Calculated properties

AM05 run on AlGa7As4Sb4 (Pm) finished: excess enthalpy over a mechanical mixture of R3m Ga₂AsSb and R3m Al₂AsSb = -3.039 meV per atom